Task: estimate the RPBE ΔSCF on r²SCAN+rVV10 geometries result for a surface Ti atom (bonded to 5 N, and to Co and C of the adsorbate; 0.3 Å above the adsorbate-free surface's top heavy atom) beside the adsorbed product of the step CoCp(CO)2 → Co(C5H5)(CO)* + CO* on bare TiN(100) surface (adsorbed at an areal density of 0.86/nm²) (remark: its lab check passed, but had no case like this; the product may have lower forms).
Answer: Ti 2p3/2 CLS relative to the substrate component 0.30 eV